Pd2Si (P-62m), Li on Si's site, the lowest of the inequivalent sites, rich limits set by the pure elements or spontaneous vacancies, ignoring other compounds by PBEsol on r2SCAN geometries (remark: not checked against measurements) => heat of solution of bulk lithium at the Pd-rich limit -1.18 eV, heat of solution of bulk lithium at the Si-rich limit 1.11 eV
iron interstitial in amorphous Si3N4, charge -1, Fermi level at mid-gap, mean over cells' lowest sites by HSE06 on r2SCAN geometries (remark: not checked against measurements; a learned potential made the glass; the guest binds to a flaw of the glass in some cells; this method may prefer other sites) => incorporation energy relative to an isolated Fe atom -1.70 eV
dimolybdenum nitride (I4_1/amd, No. 141), antimony interstitial (Sb_i) by RPBE on r2SCAN geometries (remark: not checked against measurements; the host's order may not be its lowest; the perfect host can distort, which makes this less sure) => heat of solution of Sb from bulk antimony 6.86 eV
single Rh interstitial in silicon-rich amorphous SiN:H with 13% H content, charge -1, Fermi level at mid-gap, mean over cells' lowest sites by DD-PBE0 on r2SCAN geometries (remark: not checked against measurements; the glass is a bond-switching model) => incorporation energy relative to an isolated Rh atom -4.36 eV
titanium nitride (Fm-3m, No. 225), vanadium at the titanium position, rich limits set by the pure elements or spontaneous vacancies, ignoring other compounds by RPBE on r2SCAN geometries (remark: not checked against measurements) => heat of solution of bulk vanadium at the Ti-rich limit 0.41 eV, heat of solution of bulk vanadium at the N-rich limit -1.35 eV
zirconium disilicide (Cmcm, No. 63), potassium at the silicon position (KSi), the lowest of the inequivalent sites, rich limits set by the pure elements or spontaneous vacancies, ignoring other compounds by RPBE on r2SCAN geometries (remark: not checked against measurements) => heat of solution of bulk potassium at the Zr-rich limit 3.53 eV, heat of solution of bulk potassium at the Si-rich limit 4.36 eV
rhodium interstitial in amorphous TiSi2O6, charge +1, Fermi level at mid-gap, mean over cells' lowest sites by DFT-r2SCAN (remark: not checked against measurements; a learned potential made the glass; the glass settled further in some cells) => incorporation energy with respect to bulk Rh 1.78 eV, incorporation energy relative to an isolated Rh atom -3.62 eV
phosphorus interstitial in amorphous Ti47N33O20, relaxed from the largest voids, mean over sites by RPBE on r2SCAN geometries (remark: not checked against measurements; a learned potential made the glass; the glass settled further at some sites) => incorporation energy with respect to bulk P 0.09 eV
iridium oxide (P4_2/mnm, No. 136), I bound to the O vacancy, I next to 4 Ir and 6 O, including the vacancy's formation, I taken from I2 gas, removed O referred to the pure element by PBEsol on rescaled r2SCAN geometries (remark: not checked against measurements) => heat of solution without zero-point correction 7.13 eV, zero-point-corrected dissolution energy (zero-point term from r²SCAN) 7.16 eV
purple plague (Fm-3m, No. 225), B bound to the Al vacancy, B next to 7 Al and 1 Au, one Au atom moved from its own site to a site of Al, including the vacancy's formation, B taken from B2H6 with release of H2, removed Al referred to the pure element by RPBE on rescaled r2SCAN geometries (remark: not checked against measurements) => heat of solution without zero-point correction 2.33 eV, zero-point-corrected dissolution energy (zero-point term from r²SCAN) 1.97 eV
trimolybdenum silicide (Pm-3n, No. 223), tantalum at the molybdenum position (TaMo), rich limits set by the pure elements or spontaneous vacancies, ignoring other compounds by RPBE on r2SCAN geometries (remark: not checked against measurements) => heat of solution of bulk tantalum at the Mo-rich limit -0.18 eV, heat of solution of bulk tantalum at the Si-rich limit -0.59 eV
SnO2 (amorphous), one Ar atom, at one cell's lowest site, centred 2.71 Å from the nearest atom of the undisturbed glass, closest contact Ar to O 2.81 Å by r2SCAN+rVV10 (remark: not checked against measurements; a learned potential made the glass) => ΔE_sol (free gas → dissolved state, negative if exothermic) 0.08 eV, ZPE term in the dissolution energy 0.02 eV
niobium diboride (P6/mmm, No. 191), rhenium at the niobium position (ReNb) by RPBE on r2SCAN geometries (remark: not checked against measurements) => heat of solution of rhenium (references: bulk Re and bulk Nb) 2.85 eV
diniobium nitride (P-31m, No. 162), beryllium interstitial (Be_i) by RPBE on r2SCAN geometries (remark: not checked against measurements) => heat of solution of Be from bulk beryllium 1.94 eV
hafnium carbide (Fm-3m, No. 225), gold interstitial (Au_i) by optB86b-vdW on r2SCAN geometries (remark: not checked against measurements; it pushes an atom of C off its site) => heat of solution of Au from bulk gold 7.82 eV
MgSiO3 (amorphous), one H2O molecule, at one cell's lowest site, centred 2.22 Å from the nearest atom of the undisturbed glass, closest contact H to O 1.68 Å by PBE0-D3(BJ) on r2SCAN+rVV10 geometries (remark: not checked against measurements; a learned potential made the glass; for the intact gas, which may also react with the glass) => ΔE_sol (free gas → dissolved state, negative if exothermic) -1.31 eV
RuTi (Pm-3m, No. 221), lithium at the titanium position (LiTi) by optB86b-vdW on r2SCAN geometries (remark: not checked against measurements; may not be converged with the cell's size) => heat of solution of lithium (references: bulk Li and bulk Ti) 1.38 eV
an extra Ge atom in amorphous Cu50Ta50, relaxed from the largest voids, mean over sites by DFT-r2SCAN (remark: not checked against measurements; a learned potential made the glass) => incorporation energy with respect to bulk Ge -0.22 eV, solution energy at the easiest hop's saddle against bulk Ge 0.66 eV
zirconium carbide (Fm-3m, No. 225), potassium at the zirconium position (KZr) by PBEsol on r2SCAN geometries (remark: not checked against measurements) => heat of solution of potassium (references: bulk K and bulk Zr) 9.61 eV
rhodium aluminide (Pm-3m, No. 221), magnesium at the aluminum position (MgAl), rich limits set by the pure elements or spontaneous vacancies, ignoring other compounds by RPBE on r2SCAN geometries (remark: not checked against measurements) => heat of solution of bulk magnesium at the Rh-rich limit -1.37 eV, heat of solution of bulk magnesium at the Al-rich limit 0.22 eV
nickel monoaluminide (Pm-3m, No. 221), antimony at the aluminum position (SbAl) by PBEsol on r2SCAN geometries (remark: not checked against measurements) => heat of solution of antimony (references: bulk Sb and bulk Al) 1.88 eV
additional Ni atom in organosilicate glass (SiCOH) containing one CH3 group for every three Si, charge +1, Fermi level at mid-gap, mean over cells' lowest sites by r2SCAN+rVV10 on r2SCAN geometries (remark: not checked against measurements; the glass is a bond-switching model) => incorporation energy with respect to bulk Ni 2.62 eV, incorporation energy relative to an isolated Ni atom -2.22 eV
aluminum (Fm-3m, No. 225), titanium substitutional (TiAl) by RPBE on r2SCAN geometries (remark: not checked against measurements) => heat of solution of Ti from bulk titanium -0.97 eV
tantalum disilicide (P6_222, No. 180), iridium at the tantalum position (IrTa), rich limits set by the pure elements or spontaneous vacancies, ignoring other compounds by RPBE on r2SCAN geometries (remark: not checked against measurements) => heat of solution of bulk iridium at the Ta-rich limit 1.24 eV, heat of solution of bulk iridium at the Si-rich limit -0.09 eV
niobium trialuminide (I4/mmm, No. 139), rhenium at the aluminum position (ReAl), the lowest of the inequivalent sites by optB86b-vdW on r2SCAN geometries (remark: not checked against measurements) => heat of solution of rhenium (references: bulk Re and bulk Al) 2.09 eV
an extra Pb atom in organosilicate glass (SiCOH) with CH2 as a quarter of its bridges, charge 0, mean over cells' lowest sites by HSE06 on r2SCAN geometries (remark: not checked against measurements; the glass is a bond-switching model) => incorporation energy relative to an isolated Pb atom -0.56 eV
one excess Ru atom in hydrogenated a-SiCN at 21 at.% H, charge 0, mean over cells' lowest sites by DFT-r2SCAN (remark: not checked against measurements; the glass is a bond-switching model; charge or spin leaves the guest in some cells; an electronic state is unsure; the guest binds to a flaw of the glass in some cells; the glass settled further in some cells) => incorporation energy with respect to bulk Ru 0.11 eV
titanium aluminide (P4/mmm, No. 123), chlorine interstitial (Cl_i), most stable site, Cl next to 1 Al and 4 Ti, host Al displaced off the lattice sites, Cl taken from HCl with release of H2 by PBEsol on rescaled r2SCAN geometries (remark: not checked against measurements; run without spin, though r2SCAN would give the crystal moments) => heat of solution without zero-point correction 2.51 eV, zero-point-corrected dissolution energy (zero-point term from r²SCAN) 2.53 eV
Ni2Al3 (P-3m1, No. 164), gallium at the aluminum position (GaAl), the lowest of the inequivalent sites, rich limits set by the pure elements or spontaneous vacancies, ignoring other compounds by DFT-r2SCAN (remark: not checked against measurements) => heat of solution of bulk gallium at the Ni-rich limit -0.77 eV, heat of solution of bulk gallium at the Al-rich limit 0.30 eV
titanium monosilicide (Pnma, No. 62), germanium at the silicon position (GeSi) by PBEsol on r2SCAN geometries (remark: not checked against measurements) => heat of solution of germanium (references: bulk Ge and bulk Si) 0.40 eV
Al3Sc (Pm-3m), K on Al's site by RPBE on r2SCAN geometries (remark: not checked against measurements) => heat of solution of potassium (references: bulk K and bulk Al) 4.22 eV
nickel disilicide (Fm-3m, No. 225), cobalt interstitial (Co_i) by optB86b-vdW on r2SCAN geometries (remark: not checked against measurements; it pushes an atom of Ni off its site) => heat of solution of Co from bulk cobalt 0.15 eV